- Pa3As4 in I-43d: DFT-r2SCAN electrons per atom (filled shells, Pa 6d) 2.9, electrons per atom (filled shells, Pa 5f) 1.7, band centre from the Fermi level (filled shells, Pa 5f) -1.26 eV, electrons per atom (filled shells, As 4s) 1.4, band centre from the Fermi level (filled shells, As 4s) -10.97 eV, electrons per atom (filled shells, As 4p) 3.3
- Rb2CoO4 in Pnma: r2SCAN+U magnetic moment 0.0 μB/atom
- monoclinic PbCd2MnCl8 in P2/m, no. 10: r2SCAN+U+rVV10 mean Bader basin volume (Pb) 23.6 Å³, mean Bader basin volume (Cd) 16.2 Å³, mean Bader basin volume (Mn) 11.5 Å³, mean Bader basin volume (Cl) 29.6 Å³
- tetragonal La5MgAl4 in P4/mmm, no. 123: DFT-r2SCAN theoretical band gap 0.0 eV
- Pt(HF2)F4 in C2/m: r2SCAN+rVV10 Neel temperature 24 K, mean field temperature 40 K, Curie Weiss temperature -19 K, magnon bandwidth 26 meV, fastest magnon speed 12 km/s, slowest magnon speed 3.1 km/s
- triclinic Li3AlMo2O6(AsO4)2 in P-1, no. 2: DFT-r2SCAN bulk over shear modulus 1.78, longitudinal sound speed 6.02 km/s, transverse sound speed 3.41 km/s, mean sound speed 3.79 km/s, Debye temperature 506 K, minimum lattice thermal conductivity 1.4 W/(m K)
- tetragonal Bi16O25 in I-42m, no. 121: DFT-r2SCAN formation energy -1.2 eV/atom
- trigonal Ca2LaSe3 in P-3m1, no. 164: r2SCAN+rVV10 bulk modulus 60 GPa
- Nb12WO33 in C2: DFT-HSE06 theoretical least direct gap 3.58 eV, theoretical band gap with spin-orbit coupling 3.44 eV, theoretical least direct gap with spin-orbit coupling 3.58 eV
- monoclinic C4H12CuN10O8 in P2_1/c, no. 14: r2SCAN+rVV10 shifted to the HSE06 gap refractive index at long wavelengths 1.84, electronic permittivity 3.40, refractive index at 589 nm 1.93, birefringence at long wavelengths 0.340, birefringence at 589 nm 0.434, Abbe number 11
- tetragonal Ti12IrIn3 in P4/mmm, no. 123: DFT-r2SCAN plasma frequency 1.90 eV, rms Fermi velocity 1.77 ×10⁵ m/s, resistivity times mean free path 27.6 ×10⁻¹⁶ Ω m², lowest plasma frequency 1.58 eV, highest plasma frequency 2.05 eV, resistivity times mean free path along best axis 24.6 ×10⁻¹⁶ Ω m²
- monoclinic Co4Ni2Pd3 in C2/m, no. 12: DFT-r2SCAN site moments (Ni) 0.82 μB